Formula  Space group  System  Theory  Density of states within about 0.4 eV of the Fermi level [states/eV per atom]
TiAlTa2C4  P2/m  -  r²SCAN  0.207
FeCoNi4S8  I-4m2, tetragonal  neutral sulfur antisite on the nickel site, supercell size: 28 atoms  GGA-PBEsol  0.550
ZrTa2N4  Cmcm, orthorhombic  neutral tantalum antisite on the zirconium site, supercell size: 42 atoms  r²SCAN  0.297
YPdAs  P4/nmm  -  r²SCAN  0.102